Simulation summary

According to r²SCAN on HSE06 geometries, a pair made of a Ga-for-Al substitution and a Mg-for-Al substitution (GaAl–MgAl) in AlN (aluminum nitride) (charge 0, spin 1/2, about Cs symmetry, nucleus: Al with 4 N at 1.87 to 1.90 Å, 1.9 Å from the atom with the most spin, mean of 2 alike) has a quadrupole coupling eQVzz/h of ²⁷Al of 4.85 MHz and a net spin on the atom (in its Voronoi cell) of -0.004 electrons.
At the DD-PBE0 on HSE06 geometries level, a Mn-for-Al substitution (MnAl) in alpha-aluminum oxide (charge +1, spin 3/2, about C3 symmetry, nucleus: Al with 6 O at 1.85 to 1.96 Å, 3.28 Å from the atom with the most spin, mean of 3 alike) (remark: the sign means little, as η is near 1) shows a quadrupole coupling eQVzz/h of ²⁷Al of -1.84 MHz.